Calculated properties

1. SiCl4 adsorbed on Si-terminated PtSi(011) (axes b < a < c) precovered with 15.8 Si per nm², supercell area of 1.58 nm²: rev-vdW-DF2 (remark: this method missed its lab check on clean surfaces; the search may have missed a lower arrangement of the layer) adsorption energy (negative if bound) -0.44 eV, change in adsorption energy from the clean surface (positive if weaker) -0.05 eV
2. gaseous GaMe2(dmae), dmae: 2-dimethylaminoethoxo: PBE0-D3(BJ) Ga-C distance (centre to ligand) 1.966 Å, Ga-O distance (centre to ligand) 1.856 Å, Ga-N distance (centre to ligand) 2.161 Å, intrinsic atomic orbital charge on the central Ga 0.94 e, Bader charge on the central Ga 1.52 e